According to rev-vdW-DF2//r²SCAN+rVV10, the etch step (*O)TiF3 + HF(g) → *OH + TiF4(g) (HF breaking the last Ti-O back bond; once the site has reacted with 2 HF; Ti in place of the reacting Si atom; the site also has a dative bond to *OH) on OH-terminated SiO$_2$(101) (α-cristobalite, single silanols, 4.9 OH nm⁻²) (1.63 nm² cell) (remark: not checked against measurements; a better way to the gas may need less) has an E$_{des}$ of the gaseous product of 0.42 eV. According to r²SCAN+rVV10, the etch step (*Si)SiCl3 + Cl(g) → *Si• + SiCl4(g) (Cl• breaking the last Si-Si back bond) on Si(111), with one H on each top Si atom (1.15 nm² cell) (remark: not checked against measurements) has an energy to desorb the gaseous product of 0.31 eV.